{"compound": "Σ5 (210)[001] symmetric tilt grain boundary in bcc Mo", "method": "RPBE", "remark": "not checked against measurements", "work of separation, W_sep [J m-2]": 3.96}
{"compound": "fluorine-terminated bixbyite-type In₂O₃(111) with a F surface density of 3.4 nm⁻²", "system": "reaction In* + 3 F* + CH3OH(g) → In vacancy + InF2(OCH3)(g) + HF(g) at a top In atom (originally bonded to 3 O and 3 F), 1.78 nm² supercell", "method": "ωB97M-V//r2SCAN+rVV10", "remark": "r2SCAN+rVV10 missed its lab check on which materials etch", "overall reaction energy per removed atom [eV]": 6.98}
{"compound": "CaRu2As2", "space_group": "I4/mmm", "system": "r2SCAN structure", "method": "r2SCAN+SOC", "⟨v_F⟩ [×10⁵ m/s]": 6.18}
{"compound": "rutile TiO₂ with 1 Ti replaced by Al and 1 interstitial hydrogen in a supercell of 8 formula units", "system": "single-domain (110) film at 0 K, biaxial strain of -2%, lowest-energy atomic arrangement found, space group P1, ideal rutile basis with a ≤ b, constant-strain values", "method": "r2SCAN+rVV10 with PBEsol's Born charges and ε∞", "remark": "this method missed its lab check; the cell is polar, so this may be a frozen ferroelectric's response; r2SCAN+rVV10 missed a lab check of how strain shifts anatase's soft mode; undoped rutile TiO2 comes out much too soft", "electric-field-induced polarisation at 1 MV/cm along the softer of the two film-normal directions [μC cm⁻²]": 6.50, "electrostatic energy density stored at 1 MV/cm in the dielectrically softer direction along the film normal [J/cm³]": 3.49}
{"compound": "Ru(0001) (clean surface)", "system": "reaction [CH3S]* + Ru(tmm)(CO)3 → [CH3S]Ru(tmm)(CO)2* + CO (Ru(tmm)(CO)3 = tricarbonyl(trimethylenemethane)ruthenium) at a full inhibitor layer of methanethiol (bound by MeSH → CH3S* + ½ H2; 6.3 per nm²), less one molecule per cell,, surface cell area 1.57 nm²", "method": "rev-vdW-DF2//r2SCAN+rVV10", "remark": "not checked against measurements; a spectator ligand has slipped on or left its metal; from a constrained structure, not a true saddle", "apparent activation energy relative to the separated reactants [eV]": 0.09, "reaction barrier from the adsorbed state [eV]": 0.57}
{"compound": "the gas-phase dissociative ionization e⁻ + Ir(CO)(NO) → Ir(CO)⁺ + NO + 2 e⁻", "method": "CCSD(T)//ωB97X-D3(BJ)", "remark": "not checked against measurements; a large triples correction", "reaction threshold energy from thermochemistry at 0 K [eV]": 11.29}
{"compound": "intermediate of the gas-phase reaction Si(CH3)3(N(CH3)2) + Si(NH2)4 → Si(CH3)3(NH2) + Si(NH2)3(N(CH3)2)", "system": "singlet, with both the old and the new bonds; second reactant: a molecular model of an amino group; surface modeled: silicon nitride", "method": "ωB97M-V//ωB97X-D3(BJ)", "remark": "not checked against measurements", "H(298 K) − ΣH(free reactants, 298 K) [kJ mol⁻¹]": 95.8}
{"compound": "GaN with 8.33% cation-site La doping in the layered-hexagonal (h-BN-type) phase, layers held planar", "system": "+1% biaxial strain relative to the wurtzite phase's (0001) plane, one Ga₄₄La₄N₄₈ SQS cell", "method": "DFT-PBEsol", "remark": "not checked against measurements", "relative energy with respect to the wurtzite film [meV per formula unit]": 444.1}
{"compound": "SiO₂ with an amorphous structure", "system": "reaction Si-O + H2S → Si-SH + H-O of one molecule with one Si-O bond, at a typical Si–O–Si linkage of 142°, breaking bond 1.62 Å, target Si bonded to 4 O, leaving O to 2 Si", "method": "transition-state theory on r2SCAN+rVV10", "remark": "not checked against measurements; a learned potential made the glass; no tunnelling or back reaction", "log₁₀ A (pre-exponential factor A in s⁻¹, with zero-point correction, 900 °C)": 11.9}
{"compound": "gas-phase dissociative ionization e⁻ + GaMe(SiMe3) → GaMe + SiMe3⁺ + 2 e⁻", "method": "r2SCAN-D4//ωB97X-D3(BJ)", "remark": "not checked against measurements", "reaction threshold energy from thermochemistry at 0 K [eV]": 7.59}
{"compound": "α-Al₂O₃", "system": "Cr_Al, neutral charge state, spin moment 3 μ_B, defect density 1×10²⁰ cm⁻³, orientationally averaged", "method": "r2SCAN + T-matrix and Boltzmann transport", "remark": "this method missed its lab check; leaves out scattering by the defect's spin or reorientation", "k_L (T = 200 K) [W/mK]": 69.3, "k_L (T = 400 K) [W/mK]": 25.9, "k_L (T = 600 K) [W/mK]": 16.6}
{"compound": "clean amorphous InGaZnO₄", "system": "Cl atom (bonded to Ga of the surface) of reacted Si2Cl6 (split into Cl5Si2 (on O and Zn) and Cl (on Ga)), adsorbate coverage of 0.86 per nm²", "method": "PBEsol ΔSCF on r2SCAN+rVV10 geometries", "remark": "not checked against measurements; one small patch, and a learned potential made the glass; other products may be lower", "Cl 2p3/2 core-electron binding energy shift (ΔCEBE) relative to Cl bound to Si in an isolated Si₂Cl₆ molecule [eV]": -1.78}